compound & symmetry & case & method & remark & result & experiment \\
\hline
corundum-type V$_2$O$_3$ & R$\bar{3}$c & - & r²SCAN & - & density of states within about 0.4 eV of the Fermi level 0.479 states/eV per atom; spin polarisation near the Fermi level 99.17 %; largest spin moment on one atom 1.660 μB & ordered moment 1.2 μB (for V) \\
orthorhombic Rb$_2$GeClBr$_3$ & Immm & - & GGA-PBEsol & - & calculated smallest direct gap 1.046 eV & - \\
CdZn2Te3 & P3m1 & neutral Zn vacancy (site 4 of 4), 36-atom cell & r²SCAN+rVV10 & doubtful: the moment doesn't fit the electron count, so bands are partly filled on this k-mesh & net spin moment of the cell 0.706 μB; largest spin moment on one atom 0.079 μB & - \\
orthorhombic ordered W$_{0.0625}$Mo$_{0.9375}$ & Cmmm & neutral H$_\text{i}$ defect, 32-atom supercell & r²SCAN & - & density of states within about 0.4 eV of the Fermi level 0.603 states/eV per atom & - \\
TiVMo2N4 & P3m1 & Sn substituting for V, 1 in 4 & r²SCAN+rVV10 & doubtful: the cells may differ in a second way, such as a distortion that only some of them made, so their differences needn't come from the stated change & density of states within about 0.4 eV of the Fermi level 0.412 states/eV per atom & - \\
Ti3Pt2NiSi3 & P3m1 & neutral Ni vacancy, 36-atom cell & HISS & - & calculated widest gap near the Fermi level 0.899 eV; calculated gap between filled and empty levels 0.899 eV & - \\
rhombohedral NaLi$_2$Au$_3$C$_6$ & R32 & - & TASK & - & mean electron effective mass 0.28 m_e & - \\
hexagonal RuB & P$\bar{6}$m2 & Mo$_\text{Ru}$ defect, site fraction 1/18 & GGA-PBEsol & - & density of states within about 0.4 eV of the Fermi level 0.334 states/eV per atom & - \\
rhombohedral Ba$_2$IrCu & R3m & neutral V$_\text{Ir}$ defect, 28-atom cell, chemical potentials of the pure elements & optB88-vdW & doubtful: it includes the strain energy of another functional's geometry & formation energy 1.25 eV & - \\
rhombohedral Ti$_2$WTa$_2$C$_5$ & R3m & neutral C$_\text{i}$ defect, 40-atom cell, chemical potentials of the pure elements & r²SCAN & - & formation energy 5.22 eV & - \\
orthorhombic RuIrCo$_4$ & Amm2 & - & GGA-PBEsol & - & volume 11.6 Å³/atom & - \\
hexagonal Ti$_4$GaGeN$_2$ & P$\bar{6}$m2 & (11$\bar{2}$0) surface, d$_{slab}$ = 4.5 Å & HSE & - & density of states within about 0.2 eV of the Fermi level 0.492 states/eV per atom & - \\
Hf3GeO8 & I-42m & - & r²SCAN0 & - & calculated widest gap near the Fermi level 7.425 eV; calculated gap between filled and empty levels 7.425 eV & - \\
AcZnAsO & P4/nmm & (101) surface, 3.8 Å film & GGA-PBEsol & - & calculated band gap 1.41 eV & - \\
monoclinic Ag$_2$HgSnSTe$_3$ & Cm & Pb$_\text{Sn}$ defect, site fraction 1/4 & LDA & doubtful: it includes the strain energy of another functional's geometry & substitution energy 0.40 eV & - \\
monoclinic Cs$_2$Tl$_3$Br$_5$ & C2/m & Zn$_\text{Tl}$ defect (6-fold site), site fraction 1/9 & HSE & doubtful: it includes the strain energy of another functional's geometry & substitution energy 1.56 eV & - \\
Co25Pb2 & Immm & close pair & GGA-PBEsol & doubtful & net spin moment of the cell 38.22 μB; interaction energy of the pair (negative for attraction) 0.622 eV & - \\
Zr2V3W & R-3m & neutral V vacancy, 24-atom cell & GGA-PBEsol & - & density of states within about 0.4 eV of the Fermi level 1.341 states/eV per atom & - \\
Mn2Ga2Si & - & (0001) film, about 10 Å thick (on the ordered crystal's own axes) & HSEsol & - & net magnetic moment 1.22 μB/atom & - \\
HfZr7Au8In4 & Amm2 & - & r²SCAN & - & density 11.68 g/cm³; mean distance to the nearest neighbour 2.821 Å; lattice constant a 7.070 Å; lattice constant b 10.73 Å; lattice constant c 10.69 Å; mean distance from Hf to its 14 nearest neighbours 3.204 Å & - \\
monoclinic ordered Mg$_{0.25}$Zn$_{0.75}$S$_{0.5}$Te$_{0.5}$ & Pm & As$_\text{Te}$ defect (next to 2 Mg and 2 Zn), x_As = 12.5% & B3PW91 & - & calculated gap between filled and empty levels 0.000 eV & - \\
rhombohedral Ta$_2$W$_3$S$_9$Se & R3m & neutral V$_\text{W}$ defect (site 1 of 3), 45-atom cell, chemical potentials of the pure elements & r²SCAN+rVV10+SOC & doubtful: it includes the strain energy of another functional's geometry & formation energy 5.28 eV & - \\
cubic CmO & Fm$\bar{3}$m & - & TM & not the ground state & net magnetic moment 3.31 μB/atom & - \\
TaMn4Al3 & P4/mmm & - & HISS & - & density of states within about 0.4 eV of the Fermi level 0.302 states/eV per atom; spin polarisation near the Fermi level -13.24 %; largest spin moment on one atom 3.883 μB & - \\